CaMg3Pd2 (space group P6/mmm)
functional: r2SCAN meta-GGA
lightness (L*): 90
a* value: -4
CIELAB b* (+ yellow, − blue): 21
C* (CIELAB color): 21

CaRh2In2 (space group P4/mbm)
functional: r2SCAN meta-GGA
plasma frequency: 4.16 eV
Fermi-surface rms average of vF: 6.35 ×10⁵ m/s
bulk resistivity × electron mean free path: 18.9 ×10⁻¹⁶ Ω m²
minimum plasma frequency: 4.09 eV
ωp,max: 4.29 eV
product of bulk resistivity and mean free path (ρ0λ) along the optimal axis: 17.2 ×10⁻¹⁶ Ω m²

Mg4NiZn (space group I4/mcm)
functional: r2SCAN meta-GGA
(ρλ)_max (worst transport axis): 14.5 ×10⁻¹⁶ Ω m²

Pd8SnAs2 (space group C2/m)
functional: r2SCAN meta-GGA
Pd-4d N(EF) per eV per Pd atom: 0.29
Sn-5s N(EF) per eV per Sn atom: 0.069
Sn-5p N(EF) per eV per Sn atom: 0.58
As-4s N(EF) per eV per As atom: 0.069
As-4p N(EF) per eV per As atom: 0.42

Ba2Cu2NiF12 (space group P-1)
functional: r2SCAN+U
electron m* at 14° relative to the a axis: 1.7 m₀
conduction-band effective mass at 10° from [01−1]: 1.9 m₀

La4N2Se3 (space group C2/m)
functional: r2SCAN+rVV10 shifted to the HSE06 gap
calculated E_onset − Eg: 0.63 eV
threshold energy for direct absorption of 10 per micrometer: 2.87 eV
direct contribution to the absorption coefficient at 589 nm: 0.00 per μm
theoretical maximum power conversion efficiency of a 0.5 μm thick solar cell from direct absorption: 10.6 %

Ca2ZnSbAs (space group P21/m)
functional: r2SCAN+rVV10
abs(CQ) for Sb: 60.2 MHz
highest pure quadrupole resonance frequency of antimony: 15.9 MHz
EFG tensor eigenvalue Vzz for As: 9.43 ×10²¹ V/m²
EFG asymmetry (As): 0.71
abs(CQ) for As: 70.9 MHz
highest pure quadrupole resonance frequency of arsenic: 38.4 MHz

Ba2CuBr6 (space group P21/c)
functional: HSE06 hybrid DFT
calculated direct band gap: 2.23 eV